Calculated properties

anatase-phase TiO₂ (space group I41/amd) with 1.56% of the Ti atoms replaced by Ce (4.6×10²⁰ cm⁻³) (neutral dopants in a periodic supercell, undoped r2SCAN lattice parameters, without SOC) was studied in LAK on r2SCAN geometries (remark: not checked against measurements), where its theoretical band gap of the undoped host equals 2.740 eV and its theoretical gap between the doped cell's filled and empty bands (at the sampled k-points) equals 2.753 eV.
AlP (F-43m) with Be replacing 3.12% of the Al atoms (7.6×10²⁰ cm⁻³) (neutral dopants in a periodic supercell, undoped r2SCAN lattice parameters, without SOC) was studied in LAK on r2SCAN geometries (remark: not checked against measurements), where its theoretical band gap of the undoped host equals 2.399 eV.